First-principles data

Compound	Space group	Case	Theory	Remark	Result
the gas-phase dissociative ionization e⁻ + SiH3Br → SiH3 + Br⁺ + 2 e⁻	-	-	r2SCAN-D4//ωB97X-D3(BJ)	not checked against measurements	thermochemical threshold energy at 0 K 15.65 eV
Mo lattice-matched in-plane to an Rh(110) substrate	-	θ = 3 ML	r2SCAN+rVV10	the slab's magnetism may be an artefact	work function 4.10 eV; shortest distance from the first layer to substrate Rh 2.62 Å; Bader charge per atom of the first layer 0.56 e; magnitude of the top layer's Hirshfeld spin moment per atom 0.12 μB; top layer's d-band centre relative to the Fermi level -0.09 eV
BN* → B* + N* on Ni/Si-terminated NiSi(111)	-	-	RPBE//rev-vdW-DF2	not checked against measurements	reaction energy (each species adsorbed separately) 0.28 eV
rearranged bare β-Ga<sub>2</sub>O<sub>3</sub>(010) after HBr adsorption to a coverage of 10.2 nm⁻²	-	1.37 nm² slab cell	r2SCAN+rVV10	a rebuilt layer, which a real surface needn't reach; from a provisional projection	mean Br-Ga ICOHP (added Br bonded to 1 Ga) -6.06 eV; mean Br-Ga bond order ICOBI (added Br bonded to 1 Ga) 0.86
amorphous Cu80P20	-	melt-quenched	PBEsol	a learned potential made the glass	density of states at the Fermi level 0.28 states/(eV atom)
surface V_Al on Ru<sub>2</sub>Al<sub>3</sub>(110) (Os<sub>2</sub>Al<sub>3</sub> prototype, Al/Ru termination)	-	non-reconstructed surface	RPBE + transition-state theory with r2SCAN vibrations	the same calculation in r2SCAN missed its lab check on pure metals' adatoms; its lowest form is Ru vacancy plus Ru on Al's site; this ideal face wouldn't be stable in equilibrium; uses lower magnetic states in which it wasn't relaxed	log10 of the defect's own diffusion coefficient in cm²/s at 300 °C (along [-110]) -7.9; log10 of the surface mass-transport diffusivity δD in cm³/s at 100 °C (along [-110], stoichiometric crystal) -38.8; log10 of the surface mass-transport diffusivity δD in cm³/s at 300 °C (along [-110], stoichiometric crystal) -28.6; log10 of the surface mass-transport diffusivity δD in cm³/s at 400 °C (along [-110], stoichiometric crystal) -25.8
gaseous Ru(acac)2	-	name: bis(acetylacetonato)ruthenium	ωB97X-D3(BJ)	-	zero-point energy 6.203 eV
pyridine adsorbed on Ge(100)-(2×1), with one H on each dimer atom	-	molecular adsorption, coverage 0.78 nm⁻²	r2SCAN+rVV10	-	net Bader charge on the adsorbate 0.00 e; vacuum level shift on adsorption -0.73 eV
C11b MoSi<sub>2</sub> (112)[1-10] symmetric tilt GB with Ni on Si sites	-	solute coverage 1.22 atoms/nm²	PBEsol + Landauer transport	the same calculation in r2SCAN missed its lab check on pure metals' clean boundaries; may not be converged; sensitive to the cell, as the crystal has few channels	specific resistance added to the clean boundary's 20.8 fΩ m²; specific resistance 34.5 fΩ m²; mean electron reflection probability 83.3 %; Landauer conductance per area 0.02414 ×10¹⁵ S/m²
WN	Pm-3m	neutral W vacancy, removed W referred to the pure element	r2SCAN	not checked against measurements	formation energy 4.09 eV
slab model of the monoclinic HfO<sub>2</sub> (001) surface (P21/c, free-standing, 7 cation layers)	-	bare surfaces	one-shot HSE06 on r2SCAN+rVV10 orbitals and geometries	not checked against measurements; the k-mesh can miss a band edge	electron affinity (from the bulk band edge, mean of both faces) 2.75 eV
AlClI<sub>2</sub>/IrAl(110) with mixed Al/Ir termination	-	-	r2SCAN+rVV10//rev-vdW-DF2	the same calculation in rev-vdW-DF2 missed its lab check on binding energies	harmonic free energy of adsorption at 10 Pa (200 °C) -2.19 eV; harmonic free energy of adsorption at 10 Pa (300 °C) -1.92 eV; harmonic free energy of adsorption at 10 Pa (400 °C) -1.65 eV
bare TiN (100) substrate	-	surface Ti atom (bonded to 5 N, and to Cl of the adsorbate; 0.1 Å above the adsorbate-free surface's top heavy atom; one of 2 alike) beside the adsorbed product of the step MoO2Cl* → MoO2* + Cl* (earlier: MoO2Cl2 dissociates at its bond to Cl), adsorption density 0.86 nm⁻²	r2SCAN on r2SCAN+rVV10 geometries	the product may have lower forms	Bader charge of Ti (ground state) 1.94 e; Bader charge of Ti (with the core hole, counting its charge) 1.57 e
NH<sub>2</sub> adsorbate on a bare silicon (100) substrate, p(2×2) buckled-dimer surface	-	molecular adsorption, coverage 0.85 nm⁻²	RPBE-D3//r2SCAN+rVV10	the same calculation in r2SCAN+rVV10 missed its lab check	adsorption energy (negative if bound) -3.36 eV
cubic Cu (copper)	Fm-3m	Ca substituting for Cu at the unstable stacking fault for 1/2[1-10] slip on (110)	PBEsol on r2SCAN geometries	not checked against measurements	segregation energy (on the site nearest the fault plane, negative if bound) -0.576 eV
self-trapped holes (a peroxide at charge +2) in amorphous InGaZnO4 of low density (4.75 g/cm³)	-	on atoms within a few Å of an O site at the top of the valence band, originally bonded to Zn at 1.92 Å, Zn at 1.94 Å, In at 2.12 Å	r2SCAN	a learned potential made the glass; not checked against measurements, and a related check on crystals missed; a single hole may be bound too weakly; one site in one model; includes a lasting rearrangement of the glass; the holes would rather be in the valence band	transition level below conduction band (+2/+1) 1.57 eV; transition level above valence band (+2/+1) -0.13 eV
tetragonal Pt<sub>2</sub>Si (diplatinum silicide)	I4/mmm	Pt_Si–V_Si defect complex	PBEsol	the same calculation in r2SCAN missed its lab check on diffusion in compounds; a lower path may exist	migration barrier (in the basal plane) 2.40 eV; activation energy of diffusion, formation plus migration (in the basal plane, stoichiometric crystal at 300 °C) 6.66 eV; migration barrier (along c) 2.69 eV; activation energy of diffusion, formation plus migration (along c, stoichiometric crystal at 300 °C) 6.95 eV
polar o-ZrO<sub>2</sub> co-doped with cation-site Sc (3.12%) and anion-site F (1.56%)	-	zero stress, single Zr<sub>31</sub>ScO<sub>63</sub>F SQS, homogeneous polarization switching via the tetragonal phase	HSE06 on r2SCAN+rVV10 geometries	not checked against measurements	switching barrier 43.4 meV per formula unit
gas-phase dissociative electron attachment e⁻ + SnCl3(StBu) → SnCl3⁻ + StBu	-	-	ωB97M-V//ωB97X-D3(BJ)	not checked against measurements	thermochemical threshold energy at 0 K -1.23 eV
reaction NiCl2* + SiCl3* → NiCl* + SiCl4* on Ni-terminated δ-Ni2Si(100) (axes b < a < c)	-	-	RPBE//rev-vdW-DF2	further bonds break past the saddle	activation barrier from the separately adsorbed reactants 1.40 eV
gas-phase electron-impact dissociative ionization ZnH(NH<sub>2</sub>) + e⁻ → H⁺ + Zn(NH<sub>2</sub>) + 2e⁻	-	-	B2GP-PLYP-D3(BJ)//ωB97X-D3(BJ)	not checked against measurements	thermochemical threshold energy at 0 K 16.96 eV
β-silicon nitride	-	V<sub>N</sub>–V<sub>Si</sub> complex, N site surrounded by 3 Si atoms averaging 1.73 Å away, m<sub>tot</sub>(q = +2) = 3 μB, m<sub>tot</sub>(q = +1) = 2 μB	DD-r2SCAN	the same atoms are lower as another defect; the spin is unsure; such values missed their lab check	vertical emission energy if radiative (electron capture at charge +2) 5.07 eV; vertical photoionization energy (electron release from charge +1) 6.81 eV; vertical emission energy if radiative (hole capture at charge +1) 0.14 eV; vertical photoionization energy (hole release from charge +2) 1.88 eV
AlN (aluminum nitride)	P6<sub>3</sub>mc	ordered alloy formed by replacing 1 out of every 6 Al atoms with B, wurtzite phase, neutral Al<sub>5</sub>BN<sub>6</sub> cell with P31m symmetry, under uniaxial tensile stress in the [0001] direction	r2SCAN	-	true tensile stress (at 1% tensile strain) 3.82 GPa; true tensile stress (at 2.5% tensile strain) 9.68 GPa; true tensile stress (at 5% tensile strain) 19.0 GPa; true tensile stress (at 6.2% tensile strain) 23.1 GPa; true tensile stress (at 7.5% tensile strain) 26.6 GPa; true tensile stress (at 8.1% tensile strain) 27.9 GPa
a-Al<sub>2</sub>O<sub>3</sub> (7.2 OH/nm²)	-	trimethylgallium adsorbed, 1.11 nm² surface unit cell, gas-phase pressure of 10 Pa	transition-state theory on ωB97M-V//r2SCAN+rVV10	not checked against measurements; includes a surface proton's move; one patch of a glass that a learned potential made; the slab has a lower form	log10 of the equilibrium fractional coverage by the intact molecule, ignoring reactions (250 °C) -2.4